Computed values

With DFT-r2SCAN, we obtain for Pt2Cu4Zn (C2/m, no. 12) a spin polarization P of the electric current (P < 0 for minority spin) of 0.00 %, a minimum directional plasma frequency of 5.86 eV, a free-carrier plasma frequency along the direction where it is highest of 6.45 eV, a ρ × λ of 10.2 10⁻¹⁶ Ω m², a resistivity × electron MFP, best axis of 9.3 10⁻¹⁶ Ω m² and a ρ0λ along the worst transport axis of 11.0 10⁻¹⁶ Ω m². Calculations on Cu4Ti3O8 (R-3m) with r2SCAN+U (remark: without LO-TO splitting) yield an ω_max(Γ) of 745 cm^-1. Calculations on NaAg3Si2O6 (Pca2_1, no. 29) with r2SCAN+rVV10 yield a compression modulus of 93 GPa. Calculations on FrNb3O8 (P21/m) (temperature: 300) with Boltzmann equation in the hybrid HSE06 yield a HSE06-BTE ⟨κl⟩ at 300 K of 0.89 W/(m·K), a smallest principal value of the HSE06 BTE lattice thermal conductivity tensor at 300 K of 0.39 W/(m·K), a κL anisotropy (max/min) at 300 K from the HSE06 phonon BTE of 3.14, a mode-averaged relative phonon linewidth ⟨Γ/ω⟩ (HSE06 + BTE, 300 K) of 4.08 % and an off-diagonal share of the lattice thermal conductivity at 300 K in an HSE06 BTE calculation of 29.44 %. Calculations on CuGaSi2N4 (Pc, no. 7) with DFT-HSE06 yield a theoretical minimum direct band gap of 3.36 eV. With DFT-PBEsol, we obtain for Ti5ZnB3N2 (Cmcm, no. 63) a ρ_calc of 5.39 g/cm³, a formation energy with respect to competing phases of 59 meV per atom and a total DOS at the Fermi energy of 0.33 per eV per atom. Calculations on MgB2C (Cmmm, no. 65) (spin-orbit: if heavy) with DFT-r2SCAN yield a r2SCAN electron-phonon resistivity at 300 K in the lowest-resistivity direction, including any SOC correction of 9.52 μΩ·cm, a resistivity anisotropy ρ_max/ρ_min (r2SCAN, with any spin-orbit correction) of 1.03, a r2SCAN Ziman electron-phonon resistivity at 77 K, SOC-corrected where applicable of 0.39 μΩ·cm, a relative increase in electron-phonon resistivity with temperature at 300 K in r²SCAN (spin-orbit correction included, if any) of 0.559 % per K, a Drude momentum relaxation time of electrons at 300 K in r2SCAN, with any spin-orbit coupling correction included of 18.0 fs and a bare plasma frequency from the r2SCAN functional, after any correction for spin-orbit effects of 5.29 eV. With r2SCAN+U, we obtain for ZnCrTeO6 (P42nm) an average volume per atom of 10.5 Å³/atom. Calculations on Ca3MgB8O16 (Pc, no. 7) with DFT-HSE06 yield a theoretical VBM–CBM gap of 7.55 eV. Calculations on gamma-SeO2 (Pmc2_1, no. 26) with r2SCAN+rVV10 yield a compression modulus of 31 GPa. With r2SCAN+U, we obtain for Mn3H2F8 (C2/m, no. 12) (remark: the magnetic order is undecided) a magnetic moment per atom of 0.38 μ_B/atom. With phonons at Γ and the response to a field (r2SCAN), we obtain for ordered In0.25Al0.75Sb (I-42m, no. 121) (temperature: 600, bands: hse06, carriers: electrons, doping: 19) a total (electronic + ionic) dielectric constant passed to AMSET of 12.7 and an effective polar optical phonon energy of 30 meV. With r2SCAN, with independent particles, we obtain for SrThOs4B4 (F222, no. 22) a thin-film extinction coefficient (k) at λ = 193 nm of 1.91, an index of refraction of the film at 193 nm of 2.04 and a thickness for OD 3 at 193 nm of 55 nm. Calculations on the (331) MgPd2Sn surface (Fm-3m, no. 225) with DFT-r2SCAN yield a surface energy σ of 1.08 J/m^2. With DFT-r2SCAN, we obtain for GaAl6Sb7 (R3, no. 146) a theoretical minimum direct band gap of 1.75 eV. Calculations on the (20-21) NF3 surface (P6_3mc, no. 186) with r2SCAN+rVV10 yield a surface energy σ of 0.08 J/m^2. With r2SCAN+rVV10, we obtain for Cs2PbGe (I4_1cd, no. 110) a magnetic moment per atom of 0.00 μ_B/atom. Calculations on PaCoGe (P6_3mc, no. 186) with DFT-HSE06 yield a theoretical VBM–CBM gap of 0.27 eV. Calculations on Y2Ir3Cu (R-3m, no. 166) with DFT-r2SCAN yield a magnetic moment per atom of 0.00 μ_B/atom. With DFT-r2SCAN, we obtain for In8PbSn2 (I4/mmm, no. 139) a magnetic moment per atom of 0.00 μ_B/atom. With DFT-PBEsol, we obtain for W3O6(P2O7) (P-62m, no. 189) a ρ_calc of 5.35 g/cm³ and a total DOS at the Fermi energy of 0.18 per eV per atom. With DFT-HSE06, we obtain for zincblende BePo a theoretical minimum direct band gap of 2.46 eV. With r2SCAN+rVV10, we obtain for Cs2RbAsTe3 (C2/c, no. 15) (temperature: 300) a maximum directional lattice thermal conductivity at 300 K from the Boltzmann transport equation with r2SCAN of 0.32 W/(m·K), a mean κ_lat at 300 K with no phonon–isotope scattering (r2SCAN phonon BTE) of 0.27 W/(m·K), a Γ_4ph/Γ_total of heat-carrying phonons at 300 K (r2SCAN, BTE) of 11.5 %, a phonon mean-free-path at a normalised accumulated thermal conductivity of 0.5 at 300 K (Peierls–Boltzmann equation, r²SCAN) of 8.1 nm, a κL along a at 300 K (BTE, r2SCAN) of 0.29 W/(m·K) and a lattice contribution to the thermal conductivity along b at 300 K (Boltzmann transport, r2SCAN meta-GGA) of 0.23 W/(m·K). Calculations on the (100) surface of TaRu3C (Pm-3m) with DFT-r2SCAN yield a vacuum work function of 4.19 eV.